First-principles data

r2SCAN predicts that Ga diffusion by exchange with a vacancy in zirconium disilicide (space group #63) (on Si's site, paired with a Si vacancy, axes c < a < b) has a gallium Bader net charge in the minimum-energy state of -0.28 e, a magnetic moment of Ga in the lowest-energy state of 0 μB, a defect relaxation volume in the ground state of -3.2 Å^3, a shortest Ga-Si distance in the lowest-energy state of 2.61 Å and a shortest Ga-Zr distance in the lowest-energy state of 2.85 Å.

DD-RSH-CAM predicts that the point defect Cu_Zr in ordered Hf0.5Zr0.5O2 (space group #65) (remark: the carriers may be the host's own; a charge may not be stable; a further charge may be stable; this method missed its lab check) has a highest stable charge state of 3 e.

r2SCAN predicts that an O atom (bonded to 3 Ga; 3.27 Å from the defect) at an O vacancy holding one H (charge +1; as H on metal; the missing O was bonded to 3 Ga; nearest metals Ga at 1.8 Å, Ga at 2.1 Å, Ga at 2.4 Å, Ga at 3.2 Å and Ga at 3.5 Å) in amorphous Ga2O3 (remark: not checked against measurements; a learned potential made the glass; without the cell's charged background, about 0.2 eV higher per unit of positive charge; with the core hole its sign may differ) has an initial-state chemical shift of the O 1s binding energy from its mean in the defect-free film of 0.58 eV and an initial-state contribution to the O 1s binding energy shift, referenced to the same atom with no defect present of -0.06 eV.

r2SCAN with HSE06 band edges gives the point defect Ir_Ga in zinc-blende gallium phosphide a minimum stable charge q_min of -2 e.

r2SCAN gives an O atom (bonded to 2 Ga and 1 Zn; 2.88 Å from the defect) at an O vacancy holding one H (charge +1; as H on metal; the missing O was bonded to 2 Ga and 1 Zn; nearest metals Ga at 1.8 Å, Zn at 2.2 Å, Ga at 2.9 Å, Zn at 3.1 Å and Zn at 3.2 Å) in a-InGaZnO (In:Ga:Zn = 1:1:2) (remark: such values missed their lab check; a learned potential made the glass; includes a lasting rearrangement of the glass) an electric quadrupole coupling constant C_Q of the O-17 nucleus of 5.34 MHz and a quadrupole asymmetry parameter η of 0.54.

HSE06 gives the point defect Ta_i in wurtzite gallium nitride (space group #186) (total magnetization (μB): 1 for q = +2, 0 for q = +1, metastable minimum for q = +2) (remark: the same atoms are lower as another defect) a total mass-weighted distortion ΔQ (+2/+1) of 6.35 amu^½ Å and a largest single-atom relaxation between charge states +2 and +1 of 0.42 Å.

DD-PBE0 on HSE06 geometries predicts that the Mg_C-Va_C complex in cubic diamond (carbon) (charge +1, spin 3/2, about C2h symmetry, nucleus: C with 3 C at 1.48 to 1.52 Å and 1 Mg at 2.10 Å, 2.79 Å from the atom with the most spin, mean of 4 alike) (remark: a state with opposed spins is lower; the ground state is unsure) has an isotropic ¹³C hyperfine coupling constant of 29.1 MHz, a ¹³C anisotropic hyperfine parameter b (A∥ = a + 2b) of 11.0 MHz and a Voronoi spin population of the atom of 0.287 electrons.

HSE06-D3(BJ)//r2SCAN+rVV10 gives the reaction O-SiH2(NEt2)* + O3 → O-SiH2(NEtCHMe-OOOH)* (oxidant's insertion; following O-H* + SiH2(NEt2)2 → O-SiH2(NEt2)* + HNEt2; the grafted Si is bonded to one O of the surface) on α-cristobalite SiO2(101) surface with a single-silanol density of 4.9 nm⁻² (in-plane supercell area 1.63 nm²) (remark: not checked against measurements) a reaction energy at the most stable site found, from separated reactants to product of -2.49 eV.

ωB97M-V/SMD//B3LYP-D4 predicts that the aqueous cleavage of the Ge-Ge bond of Ge(GeH3)3-GeH3 (a cluster model of germanium) by acid hydrolysis with H3O⁺ (1 M etchant, +3 explicit H2O, direct reaction, no adduct formed) (remark: this method missed its lab check; ωB97M-V's barriers for Ge and SiGe are far above those from measured etch rates) has an in vacuo electronic energy contribution to the free energy of activation at 25 °C of 125.6 kJ mol⁻¹, a solvation contribution to the Gibbs free energy of activation (implicit solvent, 25 °C) of 16.4 kJ mol⁻¹, a zero-point energy contribution to the Gibbs free energy of activation at 25 °C of -5.1 kJ mol⁻¹, a ΔH_therm contribution to ΔG‡(25 °C) of 0.1 kJ mol⁻¹ and an entropy term (-TΔS) of the free energy barrier at 25 °C of 56.5 kJ mol⁻¹.

r2SCAN on HSE06 geometries gives Re on Al's site in alpha-Al2O3 (space group R-3c) (charge +2, spin 1, about C1 symmetry, nucleus: O with 1 Re at 1.88 Å and 3 Al at 1.89 to 2.12 Å, 1.88 Å from the atom with the most spin) (remark: in a test radical the isotropic part was over 25% off the all-electron value) a ¹⁷O hyperfine coupling (A_xx + A_yy + A_zz)/3 of -4.86 MHz and a ¹⁷O anisotropic HFCC A_aniso (A∥ = A_iso + 2A_aniso) of -5.91 MHz.

r2SCAN gives Pt at the coincidence-site-lattice interface Ru(0001)/β-Si3N4(0001) (substitutional at the most loosely packed Ru site, 1.58 nm² per solute, 25:3 supercell matching, rotation 30°, in-plane strain in Si3N4 of 2.6% and 2.6%) (remark: not checked against measurements; an idealized interface, with no sites tried inside the Si3N4) a dopant or impurity segregation energy, bulk Ru substitutional site as zero (negative if trapped) of -0.43 eV.

r2SCAN+rVV10 predicts that monoclinic HfO2 (P21/c) alloyed with La and Ta at 6.25% and 6.25% of the metal sites, respectively (coherent with the (001) plane of the polar phase at 0% biaxial strain, in its own most stable orientation, one SQS supercell (Hf28La2Ta2O64)) has an average bond length of Hf of 2.127 Å.